{"compound": "gaseous CF3OH", "system": "name: trifluoromethanol", "method": "B2GP-PLYP-D3(BJ)//ωB97X-D3(BJ)", "vertical ionization energy [eV]": 13.87, "adiabatic ionization energy [eV]": 12.89}
{"compound": "Rh(CH2CHCH2)(CO) + NH3 → RhH(CH2CHCH2)(NH2)(CO) (gas phase, oxidative addition)", "method": "r2SCAN-D4//ωB97X-D3(BJ)", "remark": "the same calculation in ωB97M-V missed its lab check on transition metals' reaction enthalpies", "reaction enthalpy at 298 K [kJ/mol]": -19.8}
{"compound": "SnS monolayer (SnS structure type)", "system": "at -2% strain along the armchair axis with the other axis held, in a form with the polar displacement turned along the zigzag axis, on the polar form's lattice", "method": "r²SCAN", "remark": "not checked against measurements", "energy relative to the polar form [meV per 4-atom cell]": 155.28}
{"compound": "O2_i molecule in a-In-Ga-Zn-O at an In:Ga:Zn atomic ratio of 4:2:3", "system": "charge -1, as a superoxide ion, with O bonded to In at 2.29 Å, In at 2.56 Å, In at 2.59 Å, and O bonded to no metal", "method": "r²SCAN", "remark": "a learned potential made the glass", "O-O bond length [Å]": 1.340, "highest harmonic wavenumber of the defect's atoms, with the host held [cm-1]": 1111, "mean Bader charge of that O [e]": -0.42}